InP, uniaxially strained by +1.6% along [110] / r²SCAN / lowest zone-center optical phonon frequency (negative if imaginary) 291.6 1/cm / average lattice thermal conductivity at 300 K 71.31 W/mK / κ_l,avg (300 K, no isotope scattering) 72.00 W/mK [experimental value: unstrained InP (zincblende, F-43m): thermal conductivity 68 W/(m K) (298 K)]
NaAlSe2 in R-3m / PBEsol+D3 / effective mass of electrons 0.34 m₀
ordered GaSe0.75S0.25 in P63mc / SevenNet-0+D3(BJ) (machine-learned potential) / bulk modulus 28 GPa
ScYN2 in P4mm / HSE / theoretical density 5.157 g/cc / mean nearest-neighbour (NN) spacing 2.264 Å / unit cell dimension a 3.337 Å / lattice constant c 14.05 Å / average Y-site bond length (6 nearest neighbors) 2.378 Å
ordered Rb0.5Li0.5Cl in P4/nmm / r²SCAN / theoretical energy gap 5.6 eV
Sr2Cu2ZnO2Se2 in I4/mmm / r²SCAN / average volume per atom 17 A^3/atom
Sb3GaSe4Te2 in Cm / r²SCAN+D3(BJ) / formation energy from the elements -0.3 eV atom⁻¹
ordered Mg0.5Zn0.5S in I-42d / PET-OMAD-S+D3(BJ) (machine-learned potential) / energy difference ΔE with respect to the R3m phase -8.47 meV/atom
TiWCu in P4/nmm / LAK / theoretical energy gap 0.0 eV
ZrTiVS6 in P3m1, at the lattice parameters of ZrTiSnS6 / r²SCAN / net magnetization 0.1 μB/atom
AlB3SbAs3 in Pm / TASK (remark: doubtful) / effective mass of electrons 0.27 m₀
C40 VSi2 in P6222, +2% (11-20) biaxial strain / HISS / lowest zone-center optical phonon frequency (negative if imaginary) 171.0 1/cm
Au2S in Pn-3m, at 1 GPa / GGA-PBEsol / lowest zone-center optical phonon frequency (negative if imaginary) 14.21 1/cm
ordered Mn3In0.5Ga0.5C in Fm-3m, uniaxially strained by -2% along [001] / r²SCAN / theoretical density 6.935 g/cc / mean nearest-neighbour (NN) spacing 2.162 Å / minimum distance from C to its nearest neighbors 1.972 Å / maximum distance from C to its first-shell neighbors 2.021 Å / average Poisson strain 0.419 %
CaGe2O5 in P-1, +2% biaxial strain in the (100) plane, other dimensions held / PET-OMat-S (machine-learned potential) / elastic strain energy 8.811 meV/atom / average in-plane stress (tensile positive) 5.718 GPa
Ti2CN in Pmma / GGA-PBEsol / near-Fermi-level density of states (DOS, window half-width ≈ 0.2 eV) 0.417 states/eV per atom
Ti2V3Mn in R-3m / HSE12 / theoretical energy gap 0.0 eV
La3O2S in P-3m1 / r²SCAN / average volume per atom 20 A^3/atom
h-BN in P63/mmc, +3% [11-20]/[1-100] shear strain / HISS / theoretical energy gap 6.1 eV [experimental value: unstrained BN (hexagonal (h-BN), P63/mmc): band gap 5.8 eV (reflection)]
ErCu4In in F-43m / GGA-PBEsol / average volume per atom 15 A^3/atom
Ca2Ta2O7 in P-1 / GGA-PBEsol / formation energy from the elements -3.0 eV atom⁻¹
AgInSnTe4 in I-4 / HSE / theoretical energy gap 1.4 eV
Zn2In in Cmcm / HSE12 (remark: without LO-TO splitting) / highest optical phonon frequency at Γ 146 1/cm
ordered Ta0.5Nb0.5As0.5P0.5 in Pc / GGA-PBEsol / Voigt–Reuss–Hill shear modulus 110.1 GPa / VRH Young's modulus 278.4 GPa / Hill-averaged Poisson ratio 0.264 / v_L (polycrystal) 5.958 km s⁻¹ / polycrystalline transverse sound velocity 3.373 km s⁻¹ / Debye temperature (elastic) 440.6 K